DFT results

r2SCAN predicts that Hg2PtPd2O8 in C2/m has a ⟨d⟩ from the Hg site to its 5 NNs of 2.347 Å.